crystal, case, theory, remark, d_O-Si [angstrom], distance from surface O to the bonded Zn atom of the adsorbate [angstrom]
α-cristobalite SiO2(101) with 4.9 single silanols per nm², "surface O atom (bonded to Si, and to Zn of the adsorbate; 0.2 Å below the adsorbate-free surface's top heavy atom) beside the adsorbed product of the step Zn-O-H* + Hf(NMe2)4 → Zn-O-Hf(NMe2)3* + HNMe2 (earlier: ZnMe2 binds at O-H and loses Me as CH4, then H2O replaces the grafted group's Me with OH, releasing CH4), coverage 0.61 per nm²", r2SCAN+rVV10, the product may have lower forms, 1.58, 1.83